Simulation summary

MnRhSi (No. 62), (100) slab, top layer Mn, then Rh | r2SCAN | shift of the outer Mn atoms toward the vacuum, relative to the slab midplane -0.21 Å
UPtGa5 (No. 123), (001) slab, top layer half a plane of Pt, then 2 Ga | r2SCAN | shift of the outer Pt atoms toward the vacuum, relative to the slab midplane -0.65 Å